Simulation summary

Compound	System	Theory	Remark	Result
elementary step MoO₂Cl₂* → MoO₂Cl* + Cl* on Al-covered Mo(110) with 14.3 preadsorbed Al atoms per nm²	cell cross-section 1.12 nm^2	optB88-vdW//rev-vdW-DF2	the same calculation in rev-vdW-DF2 missed its lab check on clean surfaces' barriers	energy of the transition state relative to the gas-phase reactant -3.54 eV; energy of the transition state less that on the clean surface, both relative to the gas 0.93 eV
reaction Ir(cod)(Cp)* → Ir(cod)* + (Cp)* on Ir(111) precovered with 1.2 (Cp) per nm²	1.61 nm² cell, cod: 1,5-cyclooctadiene	RPBE//rev-vdW-DF2	any barrier to entering the layer is left out; DFT didn't follow the whole path	energy of the transition state relative to the gas-phase reactant 1.97 eV
Co(CO)₃(NO)* → Co(CO)₃* + NO* on Co/Si-terminated CoSi(100) with 13.7 Si/nm² preadsorbed	cell cross-section 1.17 nm^2	r2SCAN+rVV10//rev-vdW-DF2	the same calculation in rev-vdW-DF2 missed its lab check on clean surfaces' barriers; the surface itself rearranges; the slab's lower magnetic state isn't used	energy of the transition state relative to the gas-phase reactant -1.55 eV
the reaction Ru(cymene)(tmm)* → Ru(cyclo[C(CH(CH3)2)CHCHC(CH2)CHCH])(tmm)* + H* on Ru(0001) precovered with 7.5 NH per nm²	1.59 nm² cell, cymene: p-cymene, tmm: trimethylenemethane	r2SCAN+rVV10//rev-vdW-DF2	the same calculation in rev-vdW-DF2 missed its lab check on clean surfaces' barriers; the layer has a lower arrangement that the search missed; any barrier to entering the layer is left out	energy of the transition state relative to the gas-phase reactant -0.76 eV